Calculated properties

With TPSS, we obtain for TaVN2 in P-6 (+1.5% uniaxial strain along [0001]) (remark: doubtful) an average DOS within approximately ±0.4 eV of the Fermi level of 0.252 states/eV per atom.
With PBEsol, we obtain for Zn9Co2Ca in No. 191 (biaxially strained by -1.2% in the (0001) plane) (remark: doubtful: the average over energy may be far from the value at the Fermi level itself, and can even change the other way) an average DOS within approximately ±0.4 eV of the Fermi level of 0.528 states/eV per atom.
With PBE+D2, we obtain for Mo3NbS4Se4 in No. 156 (biaxially strained by +4.5% in the (0001) plane) an average DOS within approximately ±0.4 eV of the Fermi level of 0.248 states/eV per atom.
Calculations on Pb3NAs in No. 62 with PBEsol yield an average DOS within approximately ±0.4 eV of the Fermi level of 0.380 states/eV per atom.
Calculations on Mn2Ti in No. 194 (ε_biax = +2.4% in the (0001) plane, all other strains zero) with PBE yield an average DOS within approximately ±0.4 eV of the Fermi level of 1.280 states/eV per atom, a spin polarization around the Fermi energy of 19.37 %, a maximum atom-resolved spin moment of 0.819 μB, a ΔE vs. the undeformed cell of 19.46 meV per atom and a mean in-plane stress σ∥ (positive = tensile) of 9.951 GPa.
Calculations on Ni2PtFe9 in No. 123 (at 10 GPa) with PBE yield an average DOS within approximately ±0.4 eV of the Fermi level of 1.325 states/eV per atom, a spin polarization around the Fermi energy of 11.05 % and a maximum atom-resolved spin moment of 2.326 μB.
With PBE+D4, we obtain for klockmannite CuSe in P63/mmc (+2% biaxial strain in the (0001) plane) an average DOS within approximately ±0.4 eV of the Fermi level of 0.381 states/eV per atom.
With r2SCAN, we obtain for PtSi5C5Sn in No. 156 an average DOS within approximately ±0.4 eV of the Fermi level of 0.106 states/eV per atom.
Calculations on AlNb4C3 MAX phase (at 8 GPa) with PBEsol yield an average DOS within approximately ±0.4 eV of the Fermi level of 0.283 states/eV per atom.
With PBE, we obtain for ReMoS2Se2 in No. 6 (biaxially strained by +2.4% in the (001) plane) an average DOS within approximately ±0.4 eV of the Fermi level of 0.219 states/eV per atom.
Calculations on MoWTe4 in No. 11 (under uniaxial strain of +4.5% in the [100] direction, other dimensions fixed) with PBEsol yield an average DOS within approximately ±0.4 eV of the Fermi level of 0.385 states/eV per atom.
With PBE, we obtain for L12 Pt3Ni in Pm-3m (+0.5% biaxial strain in the (001) plane) an average DOS within approximately ±0.4 eV of the Fermi level of 1.467 states/eV per atom, a maximum atom-resolved spin moment of 0.875 μB, a ΔE vs. the undeformed cell of 0.630 meV per atom and a mean in-plane stress σ∥ (positive = tensile) of 1.332 GPa.
With revPBE, we obtain for Ti3AlC2 in P63/mmc an average DOS within approximately ±0.4 eV of the Fermi level of 0.325 states/eV per atom.
Calculations on Zr3HfSe8 in No. 47 with r2SCAN (remark: doubtful) yield an average DOS within approximately ±0.4 eV of the Fermi level of 0.286 states/eV per atom.
Calculations on PbSi5C5Sn in No. 156 with PBE (remark: doubtful) yield an average DOS within approximately ±0.4 eV of the Fermi level of 0.145 states/eV per atom.
With r2SCAN+rVV10, we obtain for rhombohedral B13N2 (at 8 GPa) an average DOS within approximately ±0.4 eV of the Fermi level of 0.175 states/eV per atom.